According to r2SCAN meta-GGA, spinel CuRh2Se4 has a net magnetic moment μ of 0.0 μB per atom. At the HSE06 hybrid DFT level, RbCu4Cl5 (space group I-4) shows a formation energy from the elements of -0.9 eV/atom. At the r2SCAN+rVV10 level, Y(OH)2Cl (space group P21/m) shows a D_calc of 3.76 g/cc, an energy relative to competing phases of -57 meV per atom and a cohesive energy per atom of 5.03 eV/atom. According to DFT (PBE), U2Ta3Si4 (space group No. 14) has a D_calc of 11.76 g/cc, an energy relative to competing phases of -19 meV per atom, a cohesive energy per atom of 6.65 eV/atom and a density of states at the Fermi energy of 1.36 per eV per atom. According to r2SCAN meta-GGA, ZrTiCo2 (space group No. 225) (no spin) has a formation energy from the elements of -0.1 eV/atom. At the DFT (PBE) level, A15 V3Rh shows a G of 106 GPa and a Young's modulus of elasticity of 274 GPa. According to PBEsol+U+V, LiCoAlF6 (space group No. 149) has a fraction of d character at the top of the valence band in PBEsol+U+V of 39 %, an average linear-response Hubbard U of 7.22 eV and a mean extended Hubbard parameter V for metal–ligand pairs (linear response) of 1.13 eV. At the DFT (PBE) level, Ti3Rh (space group No. 123) shows a volume of 16 Å³/atom.